Calculated properties

[r2SCAN] Mg2MnCuSi2 (No. 129): calculated bandgap energy = 0.00 eV